Calculated properties

At the r2SCAN+U level, CaTiSnP3O12 (No. 161) shows a P–O nearest-neighbor distance of 1.51 Å, a Ti–O nearest-neighbor distance of 1.99 Å, a Sn–O nearest-neighbor distance of 2.00 Å and a Ca–O nearest-neighbor distance of 2.36 Å.